rev-vdW-DF2//r2SCAN+rVV10 run on silicon (100) surface, initially bare with p(2×2) buckled dimers, after adsorption of 1.7 × 10¹⁴ HBr molecules/cm², removal of one surface atom as SiBr2(g), surface area of 1.18 nm² per cell (remark: not checked against measurements; an upper bound) finished: energy required for removal at the least strongly held site found, any ligands being taken from the surface = 5.24 eV